Crystal  Symmetry  Case  Theory  Remark  Result
Cu₂ZnSiTe₄  No. 82  -  HSE06+D3  -  magnetization M 0.0 μB/atom
Lu2TiO5  Cmcm  -  r2SCAN  -  atomic volume 14 Å3/atom
GaPSe₂S₂  No. 5  -  BSE on r²SCAN  -  S K-edge linear dichroism 0.43 Mb; BSE depth of the lowest-energy S K-edge XAS peak below the CBM 0.9 eV
BaCa3SiN4  I41/a  -  HSE06  -  magnetization M 0.0 μB/atom
pyrochlore Lu₂Sn₂O₇  -  temperature: 300  HSE06  -  c-axis κl at T = 300 K obtained by solving the BTE at the HSE06 level 2.34 W m-1 K-1
Li₂InAlSe₄  No. 82  -  phonons at Γ and the response to a field (r²SCAN+rVV10)  -  zero-frequency dielectric constant ε(0) given to AMSET 7.6; effective polar optical phonon energy ħω_po 34 meV
α-quartz-type FePO₄  No. 152  temperature: 300  Boltzmann equation in the hybrid HSE06  -  mean relative phonon linewidth at 300 K (BTE, HSE06) 8.06 %
NaCaP  F-43m  -  r²SCAN0  -  calculated minimum direct band gap 3.63 eV; mass density 2.02 g/cm^3; energy relative to competing phases -48 meV atom⁻¹
Li₅Cr₂V₃O₁₀  No. 2  -  r²SCAN+U  -  thermal-conductivity-weighted median phonon mean free path Λ50 at 300 K (Boltzmann transport, r2SCAN with Hubbard U) 37.4 nm; relative weight of four-phonon processes in the scattering of heat-conducting phonons at 300 K (r2SCAN+U Boltzmann transport) 5.4 %
TiTa₂O₆  No. 2  (001) face  r2SCAN  -  surface formation energy 1.3 J m⁻²
CuSb  No. 194  -  the bands' velocities (r²SCAN, with PBEsol's spin-orbit correction)  -  ħω_p (r2SCAN, incl. any SOC correction) 7.33 eV
Sr₂Pd₃Bi₅  No. 36  -  r2SCAN  -  bulk resistivity at room temperature 179 micro-ohm cm
MnRh₄In₃  No. 229  -  r2SCAN  -  atomic volume 16 Å3/atom
Pd₆Si  No. 63  -  r2SCAN  -  heat of formation -0.3 eV atom⁻¹
TaBO4  I41/amd  -  r²SCAN+rVV10  -  ε(0) 14
Ho₅Tl₂Sb₂  No. 64  -  r2SCAN  4f levels left out  calculated Eg 0.0 eV